Q: What does hybrid DFT (HSE06) give for O vacancy in the vicinity of the a-InGaZn4O7/a-Al2O3 interface (3.9 Å into the amorphous Al2O3 from interface 2, at a site bonded to 4 Al) (remark: one site in one model; this method missed its lab check)?
A: The A_iso(27Al) of the atom with the highest spin population, q = +1 is 340.0 MHz.

Task: estimate the hybrid DFT (HSE06) result for O vacancy in the vicinity of the a-In3GaZn2O8/a-Al2O3 interface (4.2 Å into the amorphous Al2O3 from interface 1, at a site bonded to 3 Al) (remark: one site in one model; this method missed its lab check).
Answer: A_iso(27Al) of the atom with the highest spin population, q = +1 168.1 MHz